{"compound": "Co₇Pd₂", "space_group": "P6̄2m, no. 189", "method": "GGA-PBEsol", "isotropic aggregate VS [km/s]": 2.391, "Debye temperature ΘD from the average sound velocity [K]": 354.7}
{"compound": "ordered Ta₀.₂₅Nb₀.₇₅N", "space_group": "C2/c, no. 15", "method": "PET-OMat-S (machine-learned potential)", "isotropic aggregate VS [km/s]": 4.235, "Debye temperature ΘD from the average sound velocity [K]": 633.4}